- HfCoAs (Pnma, #62), neutral point defect H_i, 24-atom cell, chemical potentials of the pure elements: MACE-MPA-0 (machine-learned potential) formation energy 0.31 eV
- YbNiC2 (Amm2, #38): MACE-MPA-0 (machine-learned potential) atomic volume 12.2 Å³ per atom
- BaPd5 (P6/mmm), Zn substituting for Pd (8-fold site), 1 in 30: GAM (remark: doubtful: it includes the strain energy of another functional's geometry) energy of substitution -1.01 eV
- RbMgCrBr6 (11-20) (P312, #149), thickness t = 10.0 Å: HISS ionization potential (IP) 7.83 eV
- IrAu2Zn5 (100) (I4/mmm, #139), thickness t = 10.0 Å: hybrid DFT (HSE06) (remark: doubtful: it includes the strain energy of another functional's geometry) surface energy 1.17 J m⁻²
- Co (P6/mmm): TM net magnetic moment μ 1.65 μ_B/atom; vs measured: Co (hcp, P63/mmc): saturation moment per atom 1.7 μB
- RhNiCu2 (100) (I-4m2, #119), thickness t = 7.3 Å: PET-OMat-S (machine-learned potential) surface energy 1.92 J m⁻²
- Cd3ZnSTe3 (R3m, #160): HSE12 calculated bandgap 1.41 eV